Crystal & System & Method & Remark & Result \\
\hline
bare Cu(111) surface & isopropoxodimethylaluminium adsorbed on a full inhibitor layer of butanethiol (bound by BuSH → C4H9S* + ½ H2; 6.1 per nm²), less one molecule per cell,, 1.48 nm² cell & rev-vdW-DF2//r2SCAN+rVV10 & not checked against measurements; the inhibitors move aside, over an unknown barrier & molecular adsorption energy (negative if bound) -0.59 eV \\
interstitial H in amorphous InGaZnO4 (cooled at 3 K/ps) & charge -1, with H bonded to In at 1.79 Å, Ga at 2.14 Å, and 2.45 Å from the nearest O & r²SCAN & a learned potential made the glass; this method's wavenumbers just missed their lab check & highest harmonic wavenumber of H 1563 cm-1; Bader charge of H -0.44 e \\
gaseous C2H6 & name: ethane & B2GP-PLYP-D3(BJ)//ωB97X-D3(BJ) & - & vertical ionization energy 12.49 eV; adiabatic ionization energy 11.34 eV \\
Mg and Si co-doped wurtzite GaN (12.5% and 12.5% of cation sites, respectively) & stress-free, one quasi-random Ga36Mg6Si6N48 cell & r²SCAN & not checked against measurements & electromechanical coupling kt² 1.9 % \\